Computed values

formula  symmetry  method  remark  result
lanthanum osmium oxide La5Os2O12  C2/m, No. 12  r2SCAN  the crystal is unstable  exothermicity of the reaction with Mg(s) 6.26 eV per Mg atom
cubic NaWO3  -  r2SCAN  the crystal is unstable  exothermicity of the reaction with Mg(s) 2.89 eV per Mg atom
magnesium gallium tin nitride MgGa2SnN4  I-42m, No. 121  r2SCAN+rVV10  the crystal is unstable  exothermicity of the reaction with Mg(s) 1.46 eV per Mg atom
scandium nickel phosphide ScNiP  Pnma, No. 62  r2SCAN  -  exothermicity of the reaction with Mg(s) 0.00 eV per Mg atom; mass of Mg taken up in step 1 relative to initial sample mass 0.0 %
lanthanum iridium silicide La2Ir2Si  C2/c, No. 15  r2SCAN  the crystal is unstable  exothermicity of the reaction with Mg(s) 0.65 eV per Mg atom
intermetallic W2CuAl5  P4/mmm, No. 123  r2SCAN  the crystal is unstable  exothermicity of the reaction with Mg(s) 0.92 eV per Mg atom
zirconium aluminum nitride Zr3AlN  Cmcm, No. 63  r2SCAN  -  exothermicity of the reaction with Mg(s) 0.00 eV per Mg atom; mass of Mg taken up in step 1 relative to initial sample mass 0.0 %
Sc7SiS5  Cmcm, No. 63  r2SCAN  the crystal is unstable  exothermicity of the reaction with Mg(s) 0.36 eV per Mg atom